Simulation summary

Ga2Al2Cr (Fmmm) by r²SCAN => mean distance from Al to its 2 nearest neighbours 2.446 Å
Sn2AlAg3Sr6 (C2) by r²SCAN => mean distance from Al to its 2 nearest neighbours 2.743 Å, mean distance from Sn to its 2 nearest neighbours 2.993 Å